DFT-r2SCAN gives the hafnium niobium germanide Hf3Nb2Ge3 (P63/mcm) an elastic shear modulus of 72 GPa and a tensile modulus of 187 GPa.
DFT-r2SCAN predicts that the Hf-Co-Ga compound Hf6CoGa2 (P-62m) (remark: the magnetic order is undecided) has a highest magnetic moment on any atom of 0.08 μB, a magnetization of 0.02 T and a magnitude of the spin polarization at the Fermi level of 12 %.
r2SCANh predicts that the zinc manganese indium oxide Zn7MnIn16O32 (P-43m) has a calculated Eg of 1.91 eV.
DFT-r2SCAN predicts that the cobalt nickel silicide CoNiSi2 (P21/m) has an elastic shear modulus of 83 GPa and a tensile modulus of 217 GPa.
r2SCAN+U predicts that the manganese gallium oxide Mn3Ga2O8 (C2/m) has a mass per unit volume of 5.19 g/cm³ and an E_compound − E_competing phases of 71 meV per atom.
DFT-r2SCAN predicts that a WZn8Te7O32(010) slab (C2) has a surface formation energy of 0.69 J/m^2.
DFT-HSE06 predicts that BaErCuS3 (Cmcm) (remark: without spin-orbit coupling) has a p-type Fermi surface complexity factor calculated with the HSE06 hybrid functional of 1.0, a mh* in the lightest direction (HSE06) of 0.51 m0, a HSE06-calculated hole mass mh along the highest-mass direction of 1.50 m0, a smallest HSE06-calculated vertical energy distance from the hole band to the next band near the VB edge of 0.06 eV, an assured hole Fermi surface complexity factor (HSE06) of 1.0 and an assured m*_DOS,h (HSE06) of 0.87 m0.
DFT-r2SCAN gives the barium rhodium silicide BaRh2Si9 (C2/c) a mass per unit volume of 4.75 g/cm³, an E_compound − E_competing phases of 11 meV per atom and an atomisation energy per atom of 4.97 eV/atom.
DFT-r2SCAN predicts that Hf2ZrSb (Cmcm) has a formation enthalpy of -0.49 eV/atom.
RPBE predicts that a Ti4NH3(0001) slab (R-3m) (remark: on the Ti side of (0001), next to Ti) has a DFT-RPBE N2 dissociation barrier relative to the adsorbed molecule of 0.89 eV and a final-state energy EFS for N2 dissociation (adjacent fragments, RPBE) of -5.11 eV.
PET-MAD, on structures that it relaxed and DFT didn't predicts that the (150) face of terbium copper silicide TbCuSi2 (Cmcm) (remark: on (150), with the saddle 0.28 eV below the gas) has a MLIP activation barrier Ea for H2O dissociation from the gas phase at MLIP-optimized geometries of 0.00 eV.
HSE06+D3 predicts that the mercury zinc telluride HgZn2Te3 (Cc) has a cell volume per atom of 29.3 Å³ per atom.
DFT-r2SCAN predicts that the Ba-Ca-Zn compound BaCa2Zn (P4mm) has a formation enthalpy of -0.10 eV/atom.
DFT-r2SCAN predicts that La3CSb (P63/mmc) has a net magnetization of 0.21 μB/atom.
DFT-r2SCAN gives thulium vanadate (I41/amd) a mass per unit volume of 6.14 g/cm³ and an E_compound − E_competing phases of -149 meV per atom.
r2SCAN+U predicts that GaCrSbO6 (P42nm) has a mass per unit volume of 6.07 g/cm³ and an E_compound − E_competing phases of 27 meV per atom.
r2SCAN+rVV10 predicts that the (221) face of cesium titanium sulfide Cs2TiS3 (Cmcm) has a surface formation energy of 0.35 J/m^2.
DFT-r2SCAN predicts that the lanthanum scandium nickel phosphide LaScNiP2 (P63mc) has an elastic shear modulus of 70 GPa and a tensile modulus of 174 GPa.
DFT-r2SCAN gives La2NH (R-3m) a calculated Eg of 0.00 eV.
a calculation of effective masses (r2SCAN on HSE06's structure, without spin-orbit coupling) predicts that BeAg2SiO4 (Pca21) has a conduction-band density of states effective mass of 0.46 m0, a hole DOS mass of 2.77 m0, a mean hole effective mass mh* of 3.08 m0, a minimum interband spacing to the next-higher band over near-edge electron states of 0.67 eV, an electron effective mass in the lightest direction of 0.44 m0 and a largest principal value of the conduction-band effective mass tensor of 0.49 m0.
DFT-r2SCAN gives P in dilute solid solution in titanium nitride Ti8N5 (P-4m2) a solution enthalpy ΔH_sol of phosphorus of -0.44 eV, a P dissolution enthalpy under solute-saturated conditions of 2.56 eV and a V(cell with one P solute) − V(pristine cell) of 14.3 Å³.
r2SCAN+rVV10 predicts that the (100) face of calcium lanthanum tin nitride Ca2LaSnN (P4/mmm) has a surface formation energy of 1.20 J/m^2.
DFT-r2SCAN predicts that Co4Ga3Ge (R-3m) (remark: the magnetic order is undecided) has a net magnetization of 0.00 μB/atom.
DFT-r2SCAN gives Y2GaCrO6 (P21/c) a highest magnetic moment on any atom of 2.39 μB, a magnetization of 0.32 T and an E(lowest non-FM order) − E(FM) of 1 meV per magnetic atom.